1. monoclinic hafnium dioxide, Rh$_{\mathrm{i}}$, net spin 1 μB at charge 0 and 0 μB at charge -1: r²SCAN (remark: one charge is never the lowest (negative U); one vibration describes it poorly; such values missed their lab check) mean number of phonons emitted (Huang–Rhys factor) on relaxing in charge state 0 from the charge -1 geometry 59, energy of the effective phonon mode at charge 0, 1D configuration coordinate for the 0/-1 transition 16 meV, mean number of phonons emitted (Huang–Rhys factor) on relaxing in charge state -1 from the charge 0 geometry 77, energy of the effective phonon mode at charge -1, 1D configuration coordinate for the 0/-1 transition 19 meV
2. α-quartz silicon(IV) oxide, P$_{\mathrm{O}}$, net spin 1 μB at charge +4 and 0 μB at charge +3, in a metastable form at charge +4: r²SCAN (remark: it has rearranged away from the named sites; one charge is never the lowest (negative U); an unsure charge correction; one vibration describes it poorly; one charge would lose its carrier to a band; from an extrapolated curve; such values missed their lab check) mean number of phonons emitted (Huang–Rhys factor) on relaxing in charge state +4 from the charge +3 geometry 41
3. beta-trisilicon tetranitride (space group P6$_{3}$/m), P$_{\mathrm{Si}}$–H$_{\mathrm{i}}$ complex, net spin 0 μB at charge +2 and 1 μB at charge +1, in a metastable form at charge +2: r²SCAN (remark: a lower electronic state was found; it has rearranged away from the named sites; one charge is never the lowest (negative U); the pair isn't bound at some charges; one vibration describes it poorly; from an extrapolated curve; such values missed their lab check) mean number of phonons emitted (Huang–Rhys factor) on relaxing in charge state +1 from the charge +2 geometry 40